We ran PBEsol (partly with r2SCAN force constants) + T-matrix and Boltzmann transport on the Ge_C defect in 3C-SiC (charge state +2, 2 unpaired electrons, free-carrier scattering neglected, defect concentration 1 × 10²⁰ cm⁻³) (remark: the same calculation in r2SCAN missed its lab check on dopants that give free carriers; the defect's scattering is probably a little low; leaves out scattering by the defect's spin or reorientation; rough, as its electronic state depends on the k-points) and found that its mean phonon-defect scattering rate τ⁻¹ at 2 THz from the force-constant perturbation VK alone is 0.38 ns⁻¹, its mean phonon-defect scattering rate τ⁻¹ at 3 THz from the force-constant perturbation VK alone is 2.2 ns⁻¹, its mean phonon-defect scattering rate τ⁻¹ at 4 THz from the force-constant perturbation VK alone is 8.7 ns⁻¹, its mean phonon-defect scattering rate τ⁻¹ at 6 THz from the force-constant perturbation VK alone is 100 ns⁻¹, its mean phonon-defect scattering rate τ⁻¹ at 8 THz from the force-constant perturbation VK alone is 210 ns⁻¹ and its mean phonon-defect scattering rate τ⁻¹ at 12 THz from the force-constant perturbation VK alone is 110 ns⁻¹. We ran HSE06 (partly with r2SCAN force constants) + T-matrix and Boltzmann transport on the Br_Si defect in Si (q = +1, n_def = 1 × 10²⁰ cm⁻³, no scattering by free carriers) (remark: the same calculation in r2SCAN missed its lab check on dopants that give free carriers; rough, as its electronic state depends on the k-points) and found that its mean phonon-defect scattering rate τ⁻¹ at 1 THz from the force-constant perturbation VK alone is 0.46 ns⁻¹, its mean phonon-defect scattering rate τ⁻¹ at 1.5 THz from the force-constant perturbation VK alone is 2.5 ns⁻¹, its mean phonon-defect scattering rate τ⁻¹ at 2 THz from the force-constant perturbation VK alone is 9.1 ns⁻¹, its mean phonon-defect scattering rate τ⁻¹ at 3 THz from the force-constant perturbation VK alone is 130 ns⁻¹, its mean phonon-defect scattering rate τ⁻¹ at 4 THz from the force-constant perturbation VK alone is 190 ns⁻¹ and its mean phonon-defect scattering rate τ⁻¹ at 6 THz from the force-constant perturbation VK alone is 110 ns⁻¹. We ran PBEsol (partly with r2SCAN force constants) + T-matrix and Boltzmann transport on the Co_Al defect in alpha-Al2O3 [R-3c] (charge state -1, 3 unpaired electrons, free-carrier scattering neglected, defect concentration 1 × 10²⁰ cm⁻³) (remark: the same calculation in r2SCAN missed its lab check on dopants that give free carriers; the defect's scattering is probably a little low; leaves out scattering by the defect's spin or reorientation) and found that its mean phonon-defect scattering rate τ⁻¹ at 2 THz from the force-constant perturbation VK alone is 0.17 ns⁻¹, its mean phonon-defect scattering rate τ⁻¹ at 3 THz from the force-constant perturbation VK alone is 0.83 ns⁻¹, its mean phonon-defect scattering rate τ⁻¹ at 4 THz from the force-constant perturbation VK alone is 2.8 ns⁻¹, its mean phonon-defect scattering rate τ⁻¹ at 6 THz from the force-constant perturbation VK alone is 26 ns⁻¹, its mean phonon-defect scattering rate τ⁻¹ at 8 THz from the force-constant perturbation VK alone is 53 ns⁻¹ and its mean phonon-defect scattering rate τ⁻¹ at 12 THz from the force-constant perturbation VK alone is 93 ns⁻¹. When the Zr_Ga defect in GaAs (q = +1, n_def = 1 × 10²⁰ cm⁻³, no scattering by free carriers) is calculated with HSE06 (partly with r2SCAN force constants) + T-matrix and Boltzmann transport (remark: the same calculation in r2SCAN missed its lab check on dopants that give free carriers; the defect's scattering is probably a little low; from a small supercell, whose images affect the defect strongly), the mean phonon-defect scattering rate τ⁻¹ at 0.5 THz from the force-constant perturbation VK alone is 0.087 ns⁻¹, the mean phonon-defect scattering rate τ⁻¹ at 1 THz from the force-constant perturbation VK alone is 1.8 ns⁻¹, the mean phonon-defect scattering rate τ⁻¹ at 1.5 THz from the force-constant perturbation VK alone is 16 ns⁻¹, the mean phonon-defect scattering rate τ⁻¹ at 2 THz from the force-constant perturbation VK alone is 100 ns⁻¹, the mean phonon-defect scattering rate τ⁻¹ at 3 THz from the force-constant perturbation VK alone is 43 ns⁻¹ and the mean phonon-defect scattering rate τ⁻¹ at 4 THz from the force-constant perturbation VK alone is 5.0 ns⁻¹. We ran r2SCAN + T-matrix and Boltzmann transport on the P_O defect in MgO (q = -1, n_def = 1 × 10²⁰ cm⁻³, no scattering by free carriers) (remark: this method missed its lab check on dopants that give free carriers; the defect's scattering is probably a little low) and found that its mean phonon-defect scattering rate τ⁻¹ at 2 THz from the force-constant perturbation VK alone is 0.24 ns⁻¹, its mean phonon-defect scattering rate τ⁻¹ at 3 THz from the force-constant perturbation VK alone is 1.8 ns⁻¹, its mean phonon-defect scattering rate τ⁻¹ at 4 THz from the force-constant perturbation VK alone is 9.5 ns⁻¹, its mean phonon-defect scattering rate τ⁻¹ at 6 THz from the force-constant perturbation VK alone is 290 ns⁻¹, its mean phonon-defect scattering rate τ⁻¹ at 8 THz from the force-constant perturbation VK alone is 200 ns⁻¹ and its mean phonon-defect scattering rate τ⁻¹ at 12 THz from the force-constant perturbation VK alone is 260 ns⁻¹. When the H_O defect in beta-Ga2O3 [C2/m] (threefold-coordinated O site with two tetrahedral Ga neighbors, +1 charge state, free-carrier scattering neglected, defect concentration 1×10²⁰ cm⁻³) is calculated with r2SCAN + T-matrix and Boltzmann transport (remark: this method missed its lab check on dopants that give free carriers; the defect's scattering is probably a little low), the mean phonon-defect scattering rate τ⁻¹ at 1.5 THz from the force-constant perturbation VK alone is 0.88 ns⁻¹, the mean phonon-defect scattering rate τ⁻¹ at 2 THz from the force-constant perturbation VK alone is 3.1 ns⁻¹, the mean phonon-defect scattering rate τ⁻¹ at 3 THz from the force-constant perturbation VK alone is 45 ns⁻¹, the mean phonon-defect scattering rate τ⁻¹ at 4 THz from the force-constant perturbation VK alone is 48 ns⁻¹ and the mean phonon-defect scattering rate τ⁻¹ at 6 THz from the force-constant perturbation VK alone is 55 ns⁻¹. We ran PBEsol (partly with r2SCAN force constants) + T-matrix and Boltzmann transport on the F_As defect in cubic BAs (q = -1, S = 1/2, F relaxed off-site, no electron-phonon scattering, defect density 1e20 cm⁻³) (remark: the same calculation in r2SCAN missed its lab check on dopants that give free carriers; leaves out scattering by the defect's spin or reorientation) and found that its mean phonon-defect scattering rate τ⁻¹ at 1.5 THz from the force-constant perturbation VK alone is 3.5 ns⁻¹, its mean phonon-defect scattering rate τ⁻¹ at 2 THz from the force-constant perturbation VK alone is 260 ns⁻¹, its mean phonon-defect scattering rate τ⁻¹ at 3 THz from the force-constant perturbation VK alone is 64 ns⁻¹, its mean phonon-defect scattering rate τ⁻¹ at 4 THz from the force-constant perturbation VK alone is 100 ns⁻¹, its mean phonon-defect scattering rate τ⁻¹ at 6 THz from the force-constant perturbation VK alone is 84 ns⁻¹ and its mean phonon-defect scattering rate τ⁻¹ at 8 THz from the force-constant perturbation VK alone is 70 ns⁻¹. When Er on C's site in C [Fd-3m] (charge -1, no free-carrier scattering, 1e20 defects/cm³) is calculated with PBEsol (partly with r2SCAN force constants) + T-matrix and Boltzmann transport (remark: the same calculation in r2SCAN missed its lab check on dopants that give free carriers; from a small supercell, whose images affect the defect strongly), the mean phonon-defect scattering rate τ⁻¹ at 4 THz from the force-constant perturbation VK alone is 9.7 ns⁻¹, the mean phonon-defect scattering rate τ⁻¹ at 6 THz from the force-constant perturbation VK alone is 280 ns⁻¹, the mean phonon-defect scattering rate τ⁻¹ at 8 THz from the force-constant perturbation VK alone is 470 ns⁻¹, the mean phonon-defect scattering rate τ⁻¹ at 12 THz from the force-constant perturbation VK alone is 100 ns⁻¹, the mean phonon-defect scattering rate τ⁻¹ at 16 THz from the force-constant perturbation VK alone is 180 ns⁻¹ and the mean phonon-defect scattering rate τ⁻¹ at 24 THz from the force-constant perturbation VK alone is 130 ns⁻¹.